1. zinc-blende cadmium selenide (F-43m), (111) biaxial strain, ε_∥ = +2.4%, ε_⊥ = 0: LDA hole mass (harmonic mean over directions) 0.131 m_e, energy relative to the unstrained cell 12.48 meV/atom, mean in-plane stress, positive in tension 2.848 GPa [experiment: unstrained CdSe (P63mc): hole mass 0.6 m_e]
2. α-diplatinum silicide, (001) biaxial strain, ε_∥ = +3%, ε_⊥ = 0: PET-MAD-S 1.6 (machine-learned potential) (remark: doubtful) energy relative to the unstrained cell 33.27 meV/atom, mean in-plane stress, positive in tension 10.82 GPa
3. BaGaGeH (P3m1): PW91 calculated smallest direct gap 0.218 eV
4. Li2CN2 (I4/mmm), -1% uniaxial strain along [001]: PBEsol elastic constant C13 45.64 GPa, elastic constant C33 133.9 GPa, elastic constant C44 5.29 GPa, energy relative to the unstrained cell 0.389 meV/atom, uniaxial stress, positive in tension -0.949 GPa, Poisson's ratio (Hill average) 0.376
5. GaAlBP3 (P3m1): LAK hole mass (harmonic mean over directions) 0.304 m_e
6. HfTiH4 (P4/mmm): PBEsol longitudinal speed of sound in a polycrystal 4.922 km/s, transverse speed of sound in a polycrystal 2.075 km/s, elastic Debye temperature 353.0 K
7. OsAl2 (I4/mmm): HSE06@PBE calculated band gap 0.96 eV
8. cubic strontium fluoride (Fm-3m), (110) biaxial strain, ε = +1.5%: GW (G0W0 from PBEsol) calculated band gap 10.13 eV
9. β-Si3N4 (P63/m), started as P63: PBEsol density 3.177 g/cm³, mean distance to the nearest neighbour 1.737 Å, lattice constant a 7.627 Å, lattice constant c 2.911 Å, shortest distance from Si to another atom 1.734 Å [experiment: density 3.1 g/cm³ (β, ceramic, hot-pressed), a = 7.595 Å (β)]
10. c-boron nitride, (001) biaxial strain, ε_∥ = -4.5%, ε_⊥ = 0: SevenNet-0+D3(BJ) (machine-learned potential) lowest optical phonon at the zone centre (negative if imaginary) 892.1 cm⁻¹
11. NbTaMo2 (Cmmm): PBE density of states within about 0.2 eV of the Fermi level 0.691 states/eV per atom
12. rutile-type rhodium dioxide, under an applied pressure of 1.5 GPa: r2SCAN density of states within about 0.2 eV of the Fermi level 0.607 states/eV per atom, Drude plasma energy (mean over directions) 3.718 eV, Drude plasma energy (in the basal plane) 3.904 eV, Drude plasma energy (along c) 3.317 eV, resistivity times mean free path, ρλ (mean over directions) 11.05 10⁻¹⁶ Ω m², resistivity times mean free path, ρλ (in the basal plane) 10.55 10⁻¹⁶ Ω m²